DFT results

[r²SCAN on r²SCAN+rVV10 geometries] structurally distorted (100)-oriented cubic TaN with a bare surface, surface Ta atom (bonded to 5 N, and to S of the adsorbate; 0.7 Å below the adsorbate-free surface's top heavy atom) beside intact adsorbed H2S, coverage 0.65 per nm² (remark: the thin slab distorts; the surface is metastable, as it has a lower form; at best metastable, as a reacted form is lower): initial-state Bader charge of Ta (no core hole) = 1.81 e, Bader charge of Ta with the core hole (hole charge included) = 1.31 e
[r²SCAN] Mo2C (space group Pbcn), Ta on Mo's site: partial charge on tantalum from Bader analysis = 1.34 e, magnetic moment on the Ta atom = 0 Bohr magnetons, trace of the relaxation volume tensor = 1.9 Å3, shortest Ta-C interatomic distance = 2.13 Å
[r²SCAN on r²SCAN+rVV10 geometries] clean Ta(110) surface, surface Ta atom (bonded to 10 Ta, and to Cl of the adsorbate; level with the adsorbate-free surface's top heavy atom; one of 4 alike) beside reacted SiH2Cl2 (split into SiH (on Ta), H (on Ta) and 2 × Cl (on Ta)), coverage 0.81 per nm² (remark: other products may be lower): initial-state Bader charge of Ta (no core hole) = 0.08 e, Bader charge of Ta with the core hole (hole charge included) = -0.59 e, max–min spread in initial-state Ta 4f7/2 chemical shifts among like atoms = 0.07 eV
[r²SCAN+rVV10] single Ta atom on suspended 1H-MoS2 monolayer with a nearest opposite-face pair of S vacancies at 4% biaxial tension, where it lands: atoms-in-molecules (AIM) charge on Ta = 0.79 e, Hirshfeld-partitioned spin magnetization on Ta = 0.04 Bohr magnetons, total spin moment M_tot = 1 Bohr magnetons, nearest-neighbor Ta–Mo distance = 2.51 Å, nearest-neighbor Ta–S distance = 2.80 Å